At the PW91 level, In3Al3Y2N8 (R-3m) (remark: doubtful: the cell and its end members may not have kept one structure) shows an energy of mixing from YIn3N4 and YAl3N4 in the R-3m structure of 76.70 meV/atom.